RPBE on r2SCAN geometries run on hexagonal Zr (P63/mmc, #194), vacancy-mediated migration of Cu, occupying the Zr lattice site, associated with a missing Zr atom (remark: the same calculation in r2SCAN missed its lab check on differences between solutes) finished: Q with thermal equilibrium vacancies = 2.73 eV, Q at fixed vacancy concentration = 0.68 eV
HSE06 on r2SCAN+rVV10 geometries run on wurtzite GaN with Ca on 4.17% of the cation sites and Si on 4.17% of the cation sites, stress-free, one quasi-random Ga44Ca2Si2N48 cell, uniform polarization reversal through the layered hexagonal structure finished: calculated VBM–CBM gap (at the transition state) = 2.67 eV
r²SCAN run on amorphous multicomponent oxide with In, Ga and Zn cations in a mole ratio of 2:1:2, Zn atom (with a share of the trapped electrons; neighbours O at 1.94, 1.99 and 2.03 Å; nearest metal In at 2.56 Å; 1.8 Å from the defect) at an O vacancy (charge 0; the missing O was bonded to 2 In and 2 Zn; nearest metals Zn at 1.8 Å, In at 1.9 Å, Zn at 2.2 Å, In at 2.5 Å and In at 2.9 Å) (remark: not checked against measurements; a learned potential made the glass; it may ionize in a larger cell; with the core hole its sign may differ) finished: ΔEB(Zn 1s, initial state) with respect to the pristine-film Zn average = 0.80 eV, initial-state contribution to the Zn 1s binding energy shift, referenced to the same atom with no defect present = 0.77 eV
HSE06 on r2SCAN+rVV10 geometries run on polar orthorhombic Hf0.5Zr0.5O2 (space group Pca2_1) with 12.5% of the cations replaced by Lu and 12.5% by Ta, 0 GPa, one Hf12Zr12Lu4Ta4O64 quasirandom supercell, lowest of the unconstrained ferroelectric switching paths found, 32 formula units finished: calculated VBM–CBM gap (at the transition state) = 5.44 eV
HSE06 ΔSCF on r2SCAN geometries run on GaN, substitutional Zn impurity at the Ga site, charge -1, atom: N with 3 Ga at 1.91 to 1.92 Å and 1 Zn at 2.02 Å, 2.0 Å from the defect (remark: such values missed their lab check) finished: N 1s core-level shift relative to the perfect crystal = -0.90 eV
rev-vdW-DF2 run on Ge(110) slab with H atoms on the remaining surface sites, band of the antisymmetric deformation of GeH3 bonded to Ge (2 modes per cell) at the reacting site before the step GeH3* → GeH* + H2(g) (at two bonded surface atoms (Ge-GeH3 and Ge-H)), in-plane cell area of 1.4 nm² (remark: not checked against measurements) finished: surface-normal component of the infrared intensity per cell = 2.3 km/mol
rev-vdW-DF2 with HSE06 band edges run on zircon-type HfSiO4, substitutional In impurity at the Hf site, μi = μi(pure element) for every species (remark: not checked against measurements) finished: formation energy (EF = Eg/2) = 6.24 eV, q minimizing the formation energy E_f(q) at EF = Eg/2 above the VBM = -1 e
harmonic transition-state theory on RPBE//rev-vdW-DF2 run on scission of surface-bound CH3C(C)CH into surface-bound CH3CC and CH on the Al/Sc termination of Al3Sc(111) finished: log10 k_fwd (s⁻¹) at 200 °C = 0.2, log10 k_fwd (s⁻¹) at 300 °C = 2.5, log10 k_fwd (s⁻¹) at 400 °C = 4.2, log10 of the reverse rate constant in s⁻¹ at 300 °C, per site at unit coverages = 10.0
r2SCAN with HSE06 band edges run on monoclinic HfO2 (P21/c, #14), substitutional Ta impurity at the Hf site (remark: such peaks were too low in GaN; this method missed its lab check on levels) finished: vertical emission energy for radiative hole capture by the 0 state = 3.64 eV
transition-state theory on optB88-vdW//r2SCAN+rVV10 (no better than guessing on published processes) run on pristine Cu(111) against a methylated amorphous SiO2 model of SiOCH bearing 2.8 Si-CH3 and 1.4 OH groups per nm², initial uptake of HfI4 with no inhibitor, precursor pressure at the surface 10 Pa (remark: r2SCAN+rVV10 missed its lab check on sticking probabilities; first steps on ideal surfaces, not a film's selectivity; one patch of a glass that a learned potential made; the slab may have a lower form; this approach missed its lab check on selectivity; uptake on Cu(111) may be too high) finished: orders of magnitude by which uptake on Cu(111) is faster than on SiOCH at 150 °C = 0.0, orders of magnitude by which uptake on Cu(111) is faster than on SiOCH at 250 °C = 0.1, orders of magnitude by which uptake on Cu(111) is faster than on SiOCH at 350 °C = -0.1
optB88-vdW//r2SCAN+rVV10 run on bare Co(0001), reaction MoOF4 → MoF4* + O*, 0.84 nm² cell (remark: r2SCAN+rVV10 missed its lab check on barriers; a higher saddle may lie on the way; a lower path may exist; a structure isn't fully relaxed; the adsorbed molecule has a nearly broken bond) finished: activation energy Ea referenced to the adsorbed state = 0.70 eV
rev-vdW-DF2 run on SiH3(NMe2) on the adsorbate-free Al(111) surface, undissociated, 0.91 molecules/nm² (remark: the same calculation in r2SCAN+rVV10 missed its lab check) finished: E_slab+ads − E_slab − E_ads,free = -0.68 eV
transition-state theory on rev-vdW-DF2//r2SCAN+rVV10 run on amorphous SiO2 with 4.1 OH per nm², reaction O-H* + MoO2Cl2 → O-MoO2Cl* + HCl at a full inhibitor layer of hexamethyldisilazane (bound by SiMe3(NHSiMe3) + H* → SiC3H9* + SiC3H11N; 2.8 per nm²), 1.45 nm² cell, gas at 10 Pa (remark: not checked against measurements; one patch of a glass that a learned potential made; the slab has a lower form; with estimated vibrations) finished: Arrhenius activation energy at 400 °C, relative to the adsorbed state = 1.19 eV, log10(k/s⁻¹) from the adsorbed state at 400 °C = 2.5, log10 of the reverse rate constant in s⁻¹ at 400 °C = 7.9, base-10 logarithm of the reactive sticking coefficient, 400 °C = -12.6
r2SCAN + T-matrix and Boltzmann transport run on MgO, substitutional Co impurity at the Mg site, charge +1, defect conc. 1E20 cm-3, w/o free-carrier scattering (remark: this method missed its lab check on dopants that give free carriers; the defect's scattering is probably a little low) finished: average phonon-defect scattering rate at 2 THz = 0.18 ns⁻¹, average phonon-defect scattering rate at 3 THz = 1.0 ns⁻¹, average phonon-defect scattering rate at 4 THz = 4.0 ns⁻¹, average phonon-defect scattering rate at 6 THz = 36 ns⁻¹, average phonon-defect scattering rate at 8 THz = 64 ns⁻¹, average phonon-defect scattering rate at 12 THz = 81 ns⁻¹
PBE0-D3(BJ)//ωB97X-D3(BJ) run on the gas-phase dissociative ionization e⁻ + CF3C≡CF → CF3⁺ + C2F + 2 e⁻, parent molecule: tetrafluoropropyne finished: 0 K thermochemical limit for the reaction = 14.36 eV
PBE0-D3(BJ)//ωB97X-D3(BJ) run on gas-phase dissociative ionization e⁻ + GaMe2(dmp) → GaMe(dmp) + CH3⁺ + 2 e⁻, dmp: 3-dimethylaminopropyl (remark: not checked against measurements) finished: 0 K thermochemical limit for the reaction = 13.20 eV